At the r2SCAN+rVV10 level, an N atom (in AlCl2H5HfN3; bonded to 2 H, Al and Hf) of the adsorbed product of the step Hf-N-H* + AlCl3 → Hf-N-AlCl2* + HCl (earlier: HfCl4 binds at N-H and loses Cl as HCl, then NH3 replaces the grafted group's Cl with NH2, releasing HCl (three times)) on (0001) surface of β-Si₃N₄ with NH₂ and NH coverages of 6.0 and 6.0 nm⁻² (coverage 0.67 × 10¹⁴ cm⁻²) (remark: the product may have lower forms) shows a bond length N-H of 1.01 Å, a bond length N-Al of 1.91 Å, a bond length N-Hf of 2.35 Å and a height above the adsorbate-free surface's top heavy atom of 2.6 Å.